| crystal | symmetry | system | theory | remark | result | lab value |
|---|---|---|---|---|---|---|
| InTi₃ | Pm3̄m | - | HSE06 | - | computed band gap 0.00 eV | - |
| Al₃InAs₄ | I2₁2₁2₁ | neutral missing Al atom (V_Al) (site 1 of 3), 32 atoms per supercell, pure elements as reference | MACE-MPA-0 (machine-learned potential) | - | formation energy 2.92 eV | - |
| Al₆CuAg | Fm3̄m | neutral O in an interstitial position (Oᵢ), 32 atoms per supercell, pure elements as reference | LDA | doubtful: it includes the strain energy of another functional's geometry | formation energy -4.12 eV | - |
| BaMn3As3 | P63/m | (10-10) surface, 15.0 Å film | PBEsol | doubtful: the cells may be in different spin or electronic states, so their differences needn't come from the stated change | density of states within about 0.2 eV of the Fermi level 0.577 states/eV per atom; spin polarisation near the Fermi level -7.52 %; largest spin moment on one atom 1.899 μB | - |
| GaPd₂Ti₂Sb | I4̄2d | - | N12 | doubtful | mean electron effective mass 0.88 electron masses | - |
| Au₂La₃As₄ | C2/m | - | PBEsol | without LO-TO splitting | highest zone-center phonon frequency 205 cm⁻¹ | - |
| FrAlPo2 | C2/c | (100) surface, 11.2 Å film | PBEsol | - | computed smallest direct gap 1.338 eV | - |
| (110)-oriented AlZn₄Ti₅ surface | P4/mmm | 4.0 Å thick film | HSE06 | - | computed band gap 0.00 eV | - |
| AlCr | Pnma | neutral missing Cr atom (V_Cr) (next to 8 Al and 6 Cr), 32-atom supercell, Al-rich conditions | mBEEF | doubtful: it includes the strain energy of another functional's geometry | formation energy 0.14 eV | - |
| (001)-oriented Pd₄PtTa₂ surface | C2/m | 12.6 Å thick film | LDA | doubtful: it includes the strain energy of another functional's geometry | surface energy 3.04 J/m² | - |
| RuTi₂Sr₃O₉ | P3̄m1 | Ba substitutional on Sr (Ba_Sr) (site 2 of 2), 1 in every 6 substituted | r2SCAN+rVV10 | - | substitution energy 0.22 eV | - |
| (001)-oriented RhBa₂ surface | P4₂/mnm | 11.4 Å thick film | HSE06 | - | density of states within about 0.2 eV of the Fermi level 0.766 states/eV per atom | - |
| Al₉Ru₂Y₃ | Immm | neutral missing Al atom (V_Al) (9-fold site), periodic cell with 42 atoms | BEEF-vdW | - | density of states within about 0.4 eV of the Fermi level 0.474 states/eV per atom | - |
| SiAsS | P1̄ | - | rev-vdW-DF2 | - | hole mass (harmonic mean over directions) 0.856 m_e | - |
| GaNiYb | Pnma | - | HSEsol | - | density of states within about 0.4 eV of the Fermi level 0.547 states/eV per atom | - |
| Ti₂PBi | P6₃/mmc | S substitutional on P (S_P), 1 in every 8 substituted | r²SCAN | - | substitution energy -0.47 eV | - |
| Mg4PdBi | C2/c | (001) surface, 10.5 Å film | PBEsol | - | density of states within about 0.2 eV of the Fermi level 0.340 states/eV per atom | - |
| Zn2SiF8 | C2/m | - | PBEsol+D3 | - | computed band gap 4.47 eV | - |
| Pt2S3 | R-3m | neutral Pt vacancy (3-fold site), 40-atom cell, Pt-rich | HSE06 | doubtful: it includes the strain energy of another functional's geometry | formation energy 2.63 eV | - |
| Ni3P | - | (001) film, about 10 Å thick | HISS | - | computed band gap 0.00 eV | - |
| LuLi₂KSb₂ | P3̄m1 | - | PET-OMAD-S (machine-learned potential) | - | elastic constant C44 14.15 GPa; Poisson's ratio (Hill average) 0.201; longitudinal speed of sound in a polycrystal 3.155 km/s; transverse speed of sound in a polycrystal 1.929 km/s; elastic Debye temperature 213.4 K | - |
| Mn₃Y₃S₈ | R3̄m | - | LDA | not the ground state | density of states within about 0.4 eV of the Fermi level 0.290 states/eV per atom; spin polarisation near the Fermi level 17.70 %; largest spin moment on one atom 4.072 μB | - |
| Zr2AuC | Cmcm | (100) surface, 6.5 Å film | r²SCAN | - | density of states within about 0.2 eV of the Fermi level 0.628 states/eV per atom | - |
| CoRuTi₂Si₂ | Pmn2₁ | - | r²SCAN | - | volume 13.7 Å³ per atom | - |
| ReNb₃Se₈ | - | Bi substitutional on Nb (Bi_Nb) (site 3 of 3) in a sheet, 1 in every 9 substituted | TM | - | density of states within about 0.4 eV of the Fermi level 0.334 states/eV per atom; spin polarisation near the Fermi level -7.33 %; net spin moment of the cell 1.615 μB; largest spin moment on one atom 0.288 μB | - |
| CoRuSc₄ | I422 | neutral Sc-on-Co antisite defect (Sc_Co), 24 atoms per supercell, pure elements as reference | AM05 | doubtful: it includes the strain energy of another functional's geometry | formation energy 1.58 eV | - |
| Zr₃Al₂Zn₃N₈ | Cm | P substitutional on N (P_N) (site 5 of 6), 1 in every 16 substituted | MN12-SX | - | computed widest gap near the Fermi level 2.040 eV; computed gap between filled and empty levels 2.040 eV | - |
| (110)-oriented AgAsO₃ surface | C2/m | 12.2 Å thick film | HISS | doubtful: it includes the strain energy of another functional's geometry | surface energy 0.57 J/m² | - |
| Hg₃Se₂Cl₂ | I2₁3 | P substitutional on Se (P_Se), 1 in every 8 substituted | HSE06 | doubtful | computed widest gap near the Fermi level 1.430 eV | undoped Hg3Se2Cl2 (I213): band gap = 3.2 eV |
| (100)-oriented Cu₂GeSSe₂ surface | Cmc2₁ | 5.8 Å thick film | BLYP | doubtful: it includes the strain energy of another functional's geometry | surface energy 0.10 J/m² | - |
| (001)-oriented GeSi₅ surface | P2/c | 12.3 Å thick hydrogen-passivated film | r²SCAN | - | computed band gap 1.35 eV | - |
| Ag₃Ni₅ | Cmmm | - | N12 | - | formation energy 0.24 eV per atom | - |